First-principles data

Ba2Bi [P4/nmm, #129] by r²SCAN+rVV10 shifted to the HSE06 gap -> refractive index at long wavelengths 3.61, electronic permittivity 13.0, refractive index at 589 nm 3.48, birefringence at long wavelengths 0.056, birefringence at 589 nm 0.646, onset of direct absorption at 1 per μm 0.67 eV
PdGeTeS2 [C2/m, #12] by r²SCAN+rVV10 shifted to the HSE06 gap -> refractive index at long wavelengths 2.99, electronic permittivity 8.91, refractive index at 589 nm 3.75, birefringence at long wavelengths 0.469, birefringence at 589 nm 0.921, onset of direct absorption at 1 per μm 1.99 eV